DFT results

formula, symmetry, theory, me* [m_0]
Ta2OTe4Br10, P-1, r²SCAN+rVV10, 1.70
Ag2MnFe2(PO4)3, C2/c, r²SCAN+U, 13.00